DFT results

Within r²SCAN, Fe at the Ir position in IrZrP (P31m) (substitution level 1/9) is found to have a substitution energy E_sub of 0.40 eV. Within GGA-PBEsol, the (100) surface of TiSi (Cmmm) (5.4 Å film) is found to have a surface energy per unit area of 1.81 J/m^2.